Simulation summary

At the r2SCAN with semicore states level, an O atom (bonded to 2 In and 1 Ga at 1.82 to 2.31 Å) in InGaZnO4 in a low-density amorphous state at 4.75 g/cm³ (defect-free, quenched sample 1) (remark: such values missed their lab check; a learned potential made the glass) shows a ¹⁷O QCC (C_Q) of 4.75 MHz.